| compound | method | remark | excess migration barrier over bulk for the easiest direction [eV] | migration barrier in the easiest direction minus the bulk's, plus the segregation energy [eV] |
|---|---|---|---|---|
| diffusion of the pair of substitutional S and a vacancy on Ru sites along the Σ9 (221)[1-10] symmetric tilt grain boundary in CsCl-type RuAl | DFT-PBEsol | not checked against measurements; a path might leave an antisite behind; the defect's lowest form includes an antisite, and might come apart | -0.27 | -2.04 |